Computed values

Within optB88-vdW on rev-vdW-DF2 geometries, an ordered monolayer of the carboxylic acid C7H5F9O2 (R-COOH → RCOO* + ½ H2, R = 1H,1H,2H,2H-perfluorohexyl) on bare Ir(111) surface (remark: this kind of calculation missed its lab check) is found to have a molecular areal density of lowest energy per molecule (candidates 2.24, 2.62 and 3.14) of 3.14 molecules/nm².